Calculated properties

[r2SCANh] stibnite Sb2S3 (Pnma), Pd substituting for Sb (3-fold site), 1 in 16 (remark: doubtful): net spin moment of the cell = 0.500 μB, largest spin moment on one atom = 0.064 μB
[DFT (PBEsol)] MgZn2SSe2 (I-4m2, No. 119), Te substitutional on Se (Te_Se), sublattice concentration 1/10: calculated widest gap near the Fermi level = 1.740 eV, calculated gap between filled and empty levels = 1.740 eV
[hybrid DFT (HSE06)] A15 V3Pd: energy of formation = -0.17 eV per atom
[HISS] MoPt4 (100) (I4/m, No. 87), 6.2 Å thick layer (remark: doubtful: it includes the strain energy of another functional's geometry): surface energy = 2.91 J/m²
[rev-vdW-DF2] HfSeTe (P-3m1, No. 164), ultrathin sheet, N = 5 layers: cleavage energy = 0.36 J/m²
[hybrid DFT (HSE06)] Ta2Nb9 (001) (C2/m, No. 12), 18.6 Å thick layer: calculated band gap = 0.00 eV
[MACE-MPA-0+D3(BJ) (machine-learned potential)] Ga3AlAs2Sb2 (Amm2): shear modulus (Hill average) = 27.84 GPa, Young's modulus (Hill average) = 72.34 GPa, Poisson's ratio (Hill average) = 0.299, Vickers hardness (empirical estimate) = 4.203 GPa
[PET-OMat-S (machine-learned potential)] Co2PtTe6 (P-31m, No. 162): volume = 24.1 Å³ per atom